Q: What does DD-PBE0 on HSE06 geometries give for Sc on Hf's site next to interstitial H in HfO2 (Pca21) (charge -1, spin 1/2, about C1 symmetry, nucleus: Hf with 7 O at 2.05 to 2.30 Å and 1 H at 2.32 Å, 2.32 Å from the atom with the most spin) (remark: this charge is never the stable one; the electron may be partly the host's own)?
A: The net spin within the atom's Voronoi cell is 0.097 electrons.

Task: estimate the PBE0-D4//rev-vdW-DF2 result for the sublimation In2(C7H16NO)2(tBu)4(s) → In2(C7H16NO)2(tBu)4(g) (C7H16NO has SMILES CC(C)(C)NCCC[O-]) (molecular lattice, sp. gr. C2/c, primitive-cell Z = 4, hypothetical packing borrowed from the Ga congener, ordered version of a disordered structure) (remark: the same calculation in rev-vdW-DF2 missed its lab check on differences between like compounds).
Answer: static sublimation energy without vibrational contributions 141.6 kJ mol⁻¹, sublimation enthalpy at 298 K, estimated as the static lattice energy magnitude minus 2RT 136.6 kJ mol⁻¹ and D4 dispersion contribution to the static sublimation energy 164.1 kJ mol⁻¹

Task: estimate the HSE06 result for a substitutional lead impurity at the zinc site in ZnSe (M_tot = 1 μ_B at q = +1, M_tot = 0 μ_B at q = 0) (remark: such values missed their lab check).
Answer: lattice relaxation energy in charge state +1, starting from the relaxed structure of charge state 0 0.30 eV, Huang–Rhys factor for lattice relaxation after the charge-state change 0 → +1, evaluated in charge state +1 14, effective vibrational energy ħΩ of the charge +1 state along the +1/0 configuration coordinate 19 meV, lattice relaxation energy in charge state 0, starting from the relaxed structure of charge state +1 0.33 eV, Huang–Rhys factor for lattice relaxation after the charge-state change +1 → 0, evaluated in charge state 0 15 and effective vibrational energy ħΩ of the charge 0 state along the +1/0 configuration coordinate 20 meV

Task: estimate the r2SCAN result for vacancy-mediated gold diffusion in Ta2C (P-3m1) (substitutional on the Ta site, paired with V_Ta) (remark: not checked against measurements; activation energies built on it missed their lab check).
Answer: Em in the (001) plane 3.43 eV, upper bound on the 3D migration barrier 4.99 eV and peak energy of the highest impurity–vacancy exchange step, measured from the most strongly bound impurity–vacancy pair 2.15 eV